Simulation summary

Crystal & Space group & Case & Method & Remark & Result & lab value \\
\hline
CHf$_{4}$N$_{3}$ & Pmmm & - & r²SCAN-L & - & V/N 12 Å³ per atom & - \\
I$_{2}$SSr$_{4}$Te & P2/m & - & r²SCAN & without LO-TO splitting & highest phonon wavenumber at q = 0 (without LO–TO splitting) 218 cm-1 & - \\
Ga$_{4}$H$_{4}$S$_{3}$Te & P1 & - & HSE06+D3(BJ) & - & directional harmonic mean hole mass ⟨1/m$_{h}$*⟩⁻¹ 0.317 m₀; Hill shear modulus 12.86 GPa; Young's modulus (Voigt–Reuss–Hill average) 31.22 GPa; Γ-point frequency of the computational cell's topmost phonon branch 4291 cm-1; Hill-averaged Poisson ratio 0.214 & - \\
H$_{6}$PdPt & R$\bar{3}$ & -1.6% biaxial strain in the (10-10) plane & HSE06 & - & density of states within about 0.2 eV of the Fermi energy 0.107 states/eV per atom; E$_{strain}$ 1.063 meV per atom; average of the two in-plane principal stresses (tension taken as positive) -1.279 GPa & - \\
BaLiNaO$_{4}$Sn & I$\bar{4}$ & - & r²SCAN+D3(BJ) & - & V/N 15 Å³ per atom & - \\
AgBaSrZn & F$\bar{4}$3m & - & PBEsol & - & V/N 30 Å³ per atom & - \\
BaCa$_{2}$P$_{2}$ & P$\bar{3}$m1 & - & mBEEF & - & V/N 31 Å³ per atom & - \\
w-AsB & - & at 12 GPa & DD-RSH-CAM & - & computed band-gap energy 1.7 eV & AsB (cubic, F-43m) at ambient pressure: band gap 1.81 eV \\
BaYAgS2Se & Cmcm & - & r²SCAN & without LO-TO splitting & highest phonon wavenumber at q = 0 (without LO–TO splitting) 274 cm-1 & - \\
Ga$_{4}$SSe$_{2}$Te$_{3}$ & Cm & - & WC & - & m$_{e}$* 0.34 m₀ & - \\
Ba2Te2SeS & P1 & +2.4% biaxial strain in the (001) plane, other dimensions held & GW (G₀W₀@r²SCAN) & - & computed band-gap energy 2.0 eV & - \\
ordered Sr$_{0.75}$Ca$_{0.25}$H$_{2}$ & I4/mmm & - & PBEsol & - & lowest zone-centre optic mode frequency (negative when imaginary) 116.9 cm-1 & - \\
Hf$_{2}$NiSi$_{2}$ & Immm & on the lattice of Hf2PdSi2 & HSE06 & - & computed band-gap energy 0.0 eV & - \\
AlPtTi & P6$_{3}$/mmc & +2.4% uniaxial strain along [11-20], other dimensions held & r²SCAN & - & lowest zone-centre optic mode frequency (negative when imaginary) 84.30 cm-1 & - \\
Ta3AlB8 & P6/mmm & - & PBEsol & - & density of states within about 0.4 eV of the Fermi energy 0.233 states/eV per atom; Hill shear modulus 166.4 GPa; Young's modulus (Voigt–Reuss–Hill average) 412.1 GPa; c$_{11}$ 594.3 GPa; c$_{12}$ 74.93 GPa; c$_{13}$ 157.4 GPa & - \\
MgN$_{4}$Y$_{2}$Zr & I$\bar{4}$2m & - & PBE0 & - & computed band-gap energy 3.7 eV & - \\
MoTa$_{3}$W$_{2}$ & P4/mmm & - & r²SCAN & - & heat of formation -0.1 eV per atom & - \\
AlMo$_{5}$RhRu & Pmm2 & - & HISS & - & V/N 15 Å³ per atom & - \\
Pt$_{5}$Rh & C2/m & - & PBEsol & - & lowest zone-centre optic mode frequency (negative when imaginary) 73.90 cm-1 & - \\
ordered Ta$_{0.25}$Nb$_{1.75}$Pt & I4mm & - & r²SCAN & - & V/N 17 Å³ per atom & - \\
YNb2Ru3 & P4/mmm & - & r²SCAN & - & density of states within about 0.4 eV of the Fermi energy 0.760 states/eV per atom & - \\
Cl$_{3}$HHg & P$\bar{1}$ & - & r²SCAN+D4 & - & static dielectric constant κ 6 & - \\
ordered Ta$_{1.5}$Nb$_{0.5}$Ni & Fmm2 & - & MACE-MPA-0 (machine-learned potential) & - & heat of formation -0.2 eV per atom & - \\
MgHgS2 & I-42d & - & r²SCAN & - & V/N 24 Å³ per atom & - \\